DFT results

Bi4GaTe7 [P-3m1] / r2SCAN+rVV10 / ΔEf -0.24 eV per atom
Fe3Ga2(PO4)4 [P-1] / r2SCAN+U (remark: the magnetic order is undecided) / net magnetic moment μ 0.16 μ_B/atom
InAlSeS₂ [#36] / r2SCAN+rVV10 / volume per atom 23.3 Å³ per atom
ZnSb₂F₈ [#14] / optB86b-vdW / ρ_calc 4.82 g cm⁻³ / decomposition energy (negative if stable) 29 meV atom⁻¹
zinc gallium aluminum oxide Zn₃GaAlO₆ [#160] / r²SCAN / G 56 GPa / modulus of elasticity 152 GPa
HfSe₂S [#11] / HSE / net magnetic moment μ 0.00 μ_B/atom
titanium germanide Ti₂Ge [#189] / r2SCAN+rVV10 / ρ_calc 5.78 g cm⁻³ / decomposition energy (negative if stable) -4 meV atom⁻¹ / crystal binding energy relative to isolated atoms 5.32 eV per atom / DOS at the Fermi level 0.53 per eV per atom
HfCoSn [P-62m] / r²SCAN / ρ_calc 11.44 g cm⁻³ / decomposition energy (negative if stable) 13 meV atom⁻¹ / crystal binding energy relative to isolated atoms 5.16 eV per atom / DOS at the Fermi level 0.21 per eV per atom
Sc₈Se₃S₄ (010) surface [#12] / r²SCAN / E_surf 0.62 J m⁻²
kappa-Ga₂O₃ [#33] / r²SCAN / bulk modulus B 201 GPa [observed: Ga2O3 (β, C2/m): bulk modulus 202 GPa]
ZnMnSi₂O₆ [#15] / r²SCAN / wavenumber of the lowest optical phonon at the Γ point 79 cm-1
samarium niobium boride SmNbB₄ [#65], (010) facet / r²SCAN / E_surf 2.28 J m⁻²
Pd3Sn4 [C2/m] / Eliashberg theory (on r2SCAN's linear response, with PBEsol's spin-orbit correction) / Sommerfeld coefficient γ (r2SCAN, SOC-corrected where applicable) 6.90 mJ/(mol K²) / Tc (anisotropic Eliashberg, r2SCAN, any SOC correction included) 0.0 K / electron-phonon coupling strength from r²SCAN with any correction for spin-orbit interaction 0.35 / isotropic Eliashberg Tc (r2SCAN, SOC-corrected where applicable) 0.0 K / λ⟨ω²⟩ 55.4 meV² / ω_log (r2SCAN, with any SOC correction) 10.5 meV
CrOF [#59] / r2SCAN+rVV10 (remark: without scattering by spins) / phononic thermal conductivity κph parallel to the crystallographic a axis at 300 K from the BTE at the r2SCAN level 91.18 W m-1 K-1 / b-axis κl at T = 300 K obtained by solving the BTE with the r²SCAN functional 45.84 W m-1 K-1 / phonon thermal conductivity along the c axis at 300 K from r2SCAN Boltzmann transport calculations 6.41 W m-1 K-1 / κL (avg., isotopically pure, 300 K, r2SCAN-BTE) 48.29 W m-1 K-1 / lattice thermal conductivity along the most conductive direction at 300 K (dispersion-corrected r2SCAN) 91.2 W m-1 K-1
barium strontium niobium oxide Ba₃SrNb₂O₉ [#176] / HSE / ΔEf -3.01 eV per atom
Sr3Zn2P4 [C2/m] / HSE / theoretical smallest direct band-gap energy Eg,dir 0.26 eV
Ba₅As₂O₂ [#123] / r²SCAN / ρ_calc 5.15 g cm⁻³ / decomposition energy (negative if stable) 42 meV atom⁻¹ / crystal binding energy relative to isolated atoms 4.34 eV per atom
iron aluminum silicide Fe₅AlSi₄ [#123] / r²SCAN / volume per atom 10.4 Å³ per atom
lanthanum manganese germanide LaMn₂Ge₂ [#139], (103) facet / r²SCAN / E_surf 1.00 J m⁻²
Fe₈Rh intermetallic [#139] / r²SCAN / volume per atom 12.2 Å³ per atom
calcium palladium germanide Ca₃Pd₄Ge₄ [#71] / r2SCAN, from the optical spectrum / ωp,intra 3.68 eV
ilmenite NaSbO3 [R-3] / r2SCAN with the gap of HSE06, with independent particles / extinction coefficient k of the film at 365 nm 0.00 / film refractive index at 365 nm 1.81
beta-Nb₂C (101̄1) surface / r²SCAN / work function Φ 3.09 eV
Mg₃SeS₂ [#71] / r2SCAN+rVV10 / G 55 GPa / modulus of elasticity 132 GPa